- K2CeNpN4 in P2/m: r²SCAN nearest neighbours (Np–N) 2.06 Å, nearest neighbours (Ce–N) 2.33 Å, nearest neighbours (K–N) 2.87 Å
- intermetallic ScZr4Pt5Sn5 in R3m: r²SCAN mean interband ε2 from 800 to 2500 nm 3.7
- Zn4AsNCl2 in I-4: r²SCAN hole mass (in the ab plane) 1.0 m_e, hole mass (along c) 1.1 m_e
- intermetallic Cs3Bi2 in C2/c: r2SCAN+rVV10 mean Bader charge (Cs) 0.66 e, mean Bader charge (Bi) -1.00 e
- KCaGeCl5 in C2/c: r2SCAN + spin-orbit coupling valence spin splitting 0.00 meV, valence spin splitting coefficient α 0.00 eV Å, conduction spin splitting 0.00 meV, conduction spin splitting coefficient α 0.00 eV Å
- CaPtAuSb2 in P21/m: r²SCAN states at Fermi level with spin-orbit coupling 0.26 per eV per atom
- RbInSnF6 (rubidium indium tin fluoride) in P312: r²SCAN mean electron mass 1.10 m_e
- Y6Sb5S in C2/m: r2SCAN+rVV10 electrons per atom (filled shells, Y 4d) 2.0, electrons per atom (filled shells, Sb 5s) 1.5, band centre from the Fermi level (filled shells, Sb 5s) -9.61 eV, electrons per atom (filled shells, Sb 5p) 3.9, band centre from the Fermi level (filled shells, Sb 5p) -2.73 eV, electrons per atom (filled shells, S 3p) 4.8
- Tl2Cr2GeTe6 in C2/m: r2SCAN+rVV10 mean Bader basin volume (Tl) 29.6 Å³, mean Bader basin volume (Cr) 12.4 Å³, mean Bader basin volume (Ge) 18.0 Å³, mean Bader basin volume (Te) 36.7 Å³
- BaB6 (barium boride) in Pm-3m: r²SCAN colour CIELAB (L*) 63, colour CIELAB (a*) 0.00, colour CIELAB (b*) 1, colour CIELAB (C*) 1
- Li2PaSe3 (lithium protactinium selenide) in Immm: r2SCAN+rVV10 mean electron mass 3.10 m_e
- LiHfF5 in C2/c: r²SCAN electrons per atom (filled shells, Hf 5d) 1.4, band centre from the valence band top (filled shells, Hf 5d) -2.39 eV, electrons per atom (filled shells, F 2p) 5.6, band centre from the valence band top (filled shells, F 2p) -1.38 eV